Calculated properties

formula & symmetry & case & method & remark & result \\
\hline
TaAl3 & I4/mmm & D022 structure, in tension along [101], other stresses relaxed & r²SCAN & - & transverse strain along [010] at 15% tensile strain -4.5 %; transverse strain along [010] at 17.5% tensile strain -6.0 %; transverse strain along [010] at 20% tensile strain -8.4 % \\
tetragonal VAl₃ (vanadium trialuminide) & I4/mmm, #139 & D0₂₂-type, tensile strain along [110] with all other stress components relaxed & r²SCAN & - & transverse strain along [001] at 15% tensile strain -2.9 %; transverse strain along [001] at 17.5% tensile strain -3.6 %; transverse strain along [001] at 20% tensile strain -4.5 %; transverse strain along [001] at 22.5% tensile strain -5.7 % \\
cubic Ni (nickel) & Fm3̄m, #225 & under uniaxial tension along [111], all other stress components relaxed & GGA-PBEsol & past the first instability in PBEsol & transverse strain perpendicular to the loading direction and to [11̄0] at 30% tensile strain -3.3 % \\
Cu (copper) & Fm3̄m, #225 & ordered alloy with Rh on 1 of 16 Cu sites, neutral Cu₁₅Rh cell of space group Im-3m, uniaxial tension along [110], other stress components relaxed & r²SCAN & - & transverse strain perpendicular to the loading direction and to [001] at 10% tensile strain 2.8 % \\
hexagonal TaN (tantalum nitride) & P6̄2m, #189 & ε structure, uniaxial tensile stress in the [0001] direction & r²SCAN & - & transverse strain along [21̄1̄0] at 15% tensile strain -2.9 %; transverse strain along [21̄1̄0] at 17.5% tensile strain -3.2 % \\